Computed values

Compound  System  Functional  Remark  Result
Ti5/MoS2 monolayer, freestanding, with 1 in 16 top S atoms vacant  most stable structure located, not reacted with the substrate  PBEsol  the same calculation in r2SCAN+rVV10 missed its lab check; each separated part has a vacancy of its own; rests on an intact structure that is metastable against reacting with the surface; the flat form isn't level  energy per atom to break the cluster up completely into isolated adatoms on the surface -1.13 eV; dissociation energy for loss of one atom as an isolated adatom -1.16 eV; E_frag (3 + 2 atoms, fragments adsorbed) 0.41 eV
Rh4 cluster on Cu(100)  most stable structure located, not reacted with the substrate  PBEsol  the same calculation in r2SCAN+rVV10 missed its lab check; a larger cell may hold a lower, longer shape  energy per atom to break the cluster up completely into isolated adatoms on the surface 0.67 eV; dissociation energy for loss of one atom as an isolated adatom 1.14 eV; E_form per atom (vs. bulk metal) 1.14 eV; per-atom atomization energy of the supported cluster, to free atoms and the bare surface 5.54 eV; E_frag (2 + 2 atoms, fragments adsorbed) 1.35 eV
Ir_2/O-TiN(111) (full O layer on the next N sites)  most stable structure located, not reacted with the substrate  PBEsol  the same calculation in r2SCAN+rVV10 missed its lab check; rests on an intact structure that is metastable against reacting with the surface; an idealized termination  energy per atom to break the cluster up completely into isolated adatoms on the surface 1.49 eV; dissociation energy for loss of one atom as an isolated adatom 2.97 eV; E_form per atom (vs. bulk metal) 4.64 eV; per-atom atomization energy of the supported cluster, to free atoms and the bare surface 3.74 eV
Ti_2 cluster adsorbed on the α-cristobalite SiO2(101) surface at a coverage of 4.9 single silanols/nm²  most stable structure located, not reacted with the substrate  HSE06+D3(BJ)//r²SCAN+rVV10  the same calculation in r2SCAN+rVV10 missed its lab check; may include a change of the surface itself; an atom lies within the surface; rests on an intact structure that is metastable against reacting with the surface; the flat form isn't level  energy per atom to break the cluster up completely into isolated adatoms on the surface 1.12 eV; dissociation energy for loss of one atom as an isolated adatom 2.23 eV; per-atom atomization energy of the supported cluster, to free atoms and the bare surface 2.12 eV
5-atom Ag nanocluster on adsorbate-free beta-Mo2N(001)  most stable structure located, not reacted with the substrate  RPBE  the same calculation in r2SCAN+rVV10 missed its lab check  energy per atom to break the cluster up completely into isolated adatoms on the surface 0.08 eV; E_form per atom (vs. bulk metal) -0.03 eV; per-atom atomization energy of the supported cluster, to free atoms and the bare surface 2.04 eV
Rh 2-atom cluster on dimerized Si(100)-(2×1) carrying a single H on every dimer atom  putative global minimum, including any reaction with the surface  rev-vdW-DF2  the same calculation in r2SCAN+rVV10 missed its lab check; an atom lies within the surface; it reacts with the surface, and a lower structure may well be missing  energy per atom to break the cluster up completely into isolated adatoms on the surface 0.42 eV; E_form per atom (vs. bulk metal) 0.74 eV; per-atom atomization energy of the supported cluster, to free atoms and the bare surface 5.37 eV
GaN(10-10)-supported Ti_4 cluster (bare support)  most stable structure located, not reacted with the substrate  HSE06+D3(BJ)//r²SCAN+rVV10  the same calculation in r2SCAN+rVV10 missed its lab check; a much lower form may have been missed; rests on an intact structure that is metastable against reacting with the surface; the flat form isn't level  energy per atom to break the cluster up completely into isolated adatoms on the surface 0.06 eV; per-atom atomization energy of the supported cluster, to free atoms and the bare surface 4.21 eV; E_frag (2 + 2 atoms, fragments adsorbed) -0.88 eV
AlN(10-10)-supported Mn_2 cluster (bare support)  most stable structure located, not reacted with the substrate  rev-vdW-DF2  the same calculation in r2SCAN+rVV10 missed its lab check  energy per atom to break the cluster up completely into isolated adatoms on the surface 0.29 eV; dissociation energy for loss of one atom as an isolated adatom 0.58 eV; per-atom atomization energy of the supported cluster, to free atoms and the bare surface 2.39 eV
6-atom Mo cluster on the bare α-Al2O3(0001) surface  most stable structure located, not reacted with the substrate  PBEsol  the same calculation in r2SCAN+rVV10 missed its lab check  energy per atom to break the cluster up completely into isolated adatoms on the surface 3.19 eV; E_form per atom (vs. bulk metal) 2.34 eV; per-atom atomization energy of the supported cluster, to free atoms and the bare surface 4.78 eV; E_frag (4 + 2 atoms, fragments adsorbed) 4.01 eV; E_frag (3 + 3 atoms, fragments adsorbed) 3.61 eV
a 4-atom Ta cluster on Ru(0001)  lowest form found, unreacted with the surface  PBEsol  the same calculation in r2SCAN+rVV10 missed its lab check  energy per atom to break the cluster up completely into isolated adatoms on the surface -0.11 eV; dissociation energy for loss of one atom as an isolated adatom -0.19 eV; E_form per atom (vs. bulk metal) 0.41 eV; per-atom atomization energy of the supported cluster, to free atoms and the bare surface 8.52 eV; E_frag (2 + 2 atoms, fragments adsorbed) -0.05 eV
m-HfO2(-111)-supported Fe_2 cluster (bare support)  most stable structure located, not reacted with the substrate  HSE06+D3(BJ)//r²SCAN+rVV10  the same calculation in r2SCAN+rVV10 missed its lab check; rests on an intact structure that is metastable against reacting with the surface; the program warned about an electronic state  energy per atom to break the cluster up completely into isolated adatoms on the surface 0.19 eV; dissociation energy for loss of one atom as an isolated adatom 0.38 eV
Rh_4 on single-layer WS2  most stable structure located, not reacted with the substrate  HSE06+D3(BJ)//r²SCAN+rVV10  the same calculation in r2SCAN+rVV10 missed its lab check  energy per atom to break the cluster up completely into isolated adatoms on the surface 0.64 eV; per-atom atomization energy of the supported cluster, to free atoms and the bare surface 3.11 eV; E_frag (2 + 2 atoms, fragments adsorbed) 1.55 eV
Ta_6 on clean distorted-cubic TaN(100)  most stable structure located, not reacted with the substrate  RPBE  the same calculation in r2SCAN+rVV10 missed its lab check; rests on an intact structure that is metastable against reacting with the surface; a soft, vacancy-free slab, unlike the real crystal  energy per atom to break the cluster up completely into isolated adatoms on the surface 1.81 eV; dissociation energy for loss of one atom as an isolated adatom 2.68 eV; E_form per atom (vs. bulk metal) 1.34 eV; per-atom atomization energy of the supported cluster, to free atoms and the bare surface 6.13 eV; E_frag (3 + 3 atoms, fragments adsorbed) 3.67 eV
3-atom W nanocluster on β-Si3N4(10-10) whose surface holds 4.5 NH2 and 4.5 NH per nm²  most stable structure located, not reacted with the substrate  rev-vdW-DF2  the same calculation in r2SCAN+rVV10 missed its lab check; may include a change of the surface itself; rests on an intact structure that is metastable against reacting with the surface  energy per atom to break the cluster up completely into isolated adatoms on the surface 3.35 eV; dissociation energy for loss of one atom as an isolated adatom 4.98 eV; E_form per atom (vs. bulk metal) 4.16 eV; per-atom atomization energy of the supported cluster, to free atoms and the bare surface 4.57 eV
Pd3 cluster on Ta(110)  most stable structure located, not reacted with the substrate  RPBE  the same calculation in r2SCAN+rVV10 missed its lab check  energy per atom to break the cluster up completely into isolated adatoms on the surface -0.02 eV; dissociation energy for loss of one atom as an isolated adatom 0.00 eV; per-atom atomization energy of the supported cluster, to free atoms and the bare surface 4.35 eV
Co2 cluster on Mo(110)  most stable structure located, not reacted with the substrate  r²SCAN+rVV10  this method missed its lab check; its magnetic state differs between methods  energy per atom to break the cluster up completely into isolated adatoms on the surface 0.13 eV; dissociation energy for loss of one atom as an isolated adatom 0.27 eV; per-atom atomization energy of the supported cluster, to free atoms and the bare surface 4.37 eV
Mo_3 cluster on clean Si-Co-Si-trilayer-terminated CoSi2(111)  most stable structure located, not reacted with the substrate  RPBE  the same calculation in r2SCAN+rVV10 missed its lab check; a much lower form may have been missed; rests on an intact structure that is metastable against reacting with the surface  energy per atom to break the cluster up completely into isolated adatoms on the surface -1.01 eV; dissociation energy for loss of one atom as an isolated adatom -1.31 eV; E_form per atom (vs. bulk metal) 1.17 eV; per-atom atomization energy of the supported cluster, to free atoms and the bare surface 4.48 eV
Mn_2 on single-layer WSe2  most stable structure located, not reacted with the substrate  r²SCAN+rVV10  this method missed its lab check  energy per atom to break the cluster up completely into isolated adatoms on the surface 0.44 eV; dissociation energy for loss of one atom as an isolated adatom 0.87 eV; per-atom atomization energy of the supported cluster, to free atoms and the bare surface 0.96 eV
a 3-atom Cu cluster on W(110)  lowest form found, unreacted with the surface  PBEsol  the same calculation in r2SCAN+rVV10 missed its lab check  energy per atom to break the cluster up completely into isolated adatoms on the surface 0.16 eV; dissociation energy for loss of one atom as an isolated adatom 0.26 eV; E_form per atom (vs. bulk metal) 0.04 eV; per-atom atomization energy of the supported cluster, to free atoms and the bare surface 4.04 eV
a 2-atom Cu cluster on bare GaAs(110)  lowest form found, unreacted with the surface  r²SCAN+rVV10  this method missed its lab check  energy per atom to break the cluster up completely into isolated adatoms on the surface 0.56 eV; dissociation energy for loss of one atom as an isolated adatom 1.13 eV; E_form per atom (vs. bulk metal) 1.10 eV; per-atom atomization energy of the supported cluster, to free atoms and the bare surface 3.04 eV
m-ZrO2(-111)-supported Ru_3 cluster (bare support)  most stable structure located, not reacted with the substrate  r²SCAN+rVV10  this method missed its lab check; rests on an intact structure that is metastable against reacting with the surface; its magnetic state differs between methods  energy per atom to break the cluster up completely into isolated adatoms on the surface 1.07 eV; dissociation energy for loss of one atom as an isolated adatom 1.65 eV
cluster of 6 Cu atoms on a single layer of 1T-SnS2  most stable structure located, not reacted with the substrate  rev-vdW-DF2  the same calculation in r2SCAN+rVV10 missed its lab check; a larger cell may hold a lower, longer shape; rests on an intact structure that is metastable against reacting with the surface  energy per atom to break the cluster up completely into isolated adatoms on the surface -0.24 eV; dissociation energy for loss of one atom as an isolated adatom -0.14 eV; E_form per atom (vs. bulk metal) 0.90 eV; per-atom atomization energy of the supported cluster, to free atoms and the bare surface 2.70 eV; E_frag (4 + 2 atoms, fragments adsorbed) 0.40 eV